Simulation summary

We ran MACE-MPA-0 (machine-learned potential) on Cr3TiN [R-3m] (remark: doubtful) and found that its formation energy is -0.25 eV/atom.
When Li2SnF6 [P-31m] is calculated with PBE+D3 (remark: doubtful: it includes the strain energy of another functional's geometry), the formation energy is -2.81 eV/atom.
We ran DFT-r2SCAN on Ta2MoC3 [C2/m] and found that its formation energy is -0.45 eV/atom.
When Mg2TiB6 [Cmmm] is calculated with revTPSS (remark: doubtful: it includes the strain energy of another functional's geometry), the formation energy is -0.43 eV/atom.